Calculated properties

1. Rh(CH₂CHCH₂)(CH₂CHCH) adsorbed on the mixed aluminum/rhodium-terminated (110) face of RhAl already carrying 11.9 aluminum adatoms per square nanometer, surface cell area 1.01 nm²: RPBE//rev-vdW-DF2 (remark: the same calculation in rev-vdW-DF2 missed its lab check on clean surfaces) formation energy relative to Rh(s), CH₄(g) and H₂(g) 6.55 eV, coverage-induced change in adsorption energy from the clean surface (positive if weaker) -0.38 eV
2. CCHCHCO(ads) on Ir(100): RPBE//rev-vdW-DF2 (remark: the same calculation in rev-vdW-DF2 missed its lab check) ΔE_form with CH₄, H₂O and H₂ gases as the energy reference 5.32 eV
3. O monovacancy near the interface of Al₂O₃-capped, In-terminated InP(001), 1.1 Å into the amorphous Al2O3 from interface 1, the upper cation-terminated (001) face of InP against Al2O3, at a site bonded to 2 Al + 1 In, Fermi level at the VBM of InP, against O2 molecules: hybrid DFT (HSE06) (remark: one site in one model; not checked against measurements) E_f (q = +1) 3.21 eV, E_f (q = 0) 4.37 eV
4. self-trapped holes (a peroxide at charge +2) in amorphous Ga-Zn oxide (Ga:Zn = 1:1), mean over sites at the top of the valence band, Fermi level at the conduction band minimum, against the perfect film: HISS (remark: a learned potential made the glass; not checked against measurements, and a related check on crystals missed) E_f (q = +2) 5.35 eV
5. interstitial O atom in the vicinity of the a-HfO₂/a-InGaZnO₄ interface, 5.9 Å into the amorphous InGaZnO4 from interface 2, bonded to 1 In + 1 O + 1 Zn at charge 0, bonded to 1 Ga + 1 In + 1 Zn at charge -2, Fermi level at the VBM of amorphous InGaZnO4, against O2 molecules: HISS (remark: one site in one model; not checked against measurements) E_f (q = 0) 0.54 eV
6. V_O near the a-SiO₂/β-Ga₂O₃(010) interface, 1.5 Å into the amorphous SiO2 from interface 1, at a site bonded to 2 Si, Fermi level at the VBM of β-Ga2O3, against O2 molecules: HISS (remark: one site in one model; includes a wider rearrangement of the stack; not checked against measurements) E_f (q = +2) 0.49 eV, E_f (q = +1) 4.11 eV
7. adsorbed ZrI on the Al-terminated ZrAl₃(110) slab in the D0₂₃ structure: RPBE//rev-vdW-DF2 (remark: the same calculation in rev-vdW-DF2 missed its lab check) formation energy relative to Zr(s), HI(g) and H₂(g) -2.01 eV
8. SiH₃ on Si-terminated Mo₃Si(110) with 17.7 Mo atoms per nm² preadsorbed, surface cell area 1.35 nm²: r²SCAN+rVV10//rev-vdW-DF2 (remark: the same calculation in rev-vdW-DF2 missed its lab check on clean surfaces; an adsorbed state may be short-lived) formation energy referenced to gas-phase SiH₄ and H₂ -1.29 eV, coverage-induced change in adsorption energy from the clean surface (positive if weaker) 0.02 eV